cyclo[CCHCHCHCH]* → cyclo[CCCHCHCH]* + H* on Al/Sc-terminated Al3Sc(111) / rev-vdW-DF2 / stretched C-H bond length in the TS geometry (bond breaking) 1.64 Å / transition-state imaginary-mode wavenumber with immobile slab atoms, sign dropped 1348 cm-1 / Bader charge on the adsorbate in the transition state (net) -2.24 e / ZPE correction to E_a,fwd -0.18 eV
*CH3CCHC → *CH2CCHC + *H over Ni(111) / rev-vdW-DF2 / stretched C-H bond length in the TS geometry (bond breaking) 1.56 Å / transition-state imaginary-mode wavenumber with immobile slab atoms, sign dropped 917 cm-1 / Bader charge on the adsorbate in the transition state (net) -0.76 e / ZPE correction to E_a,fwd -0.14 eV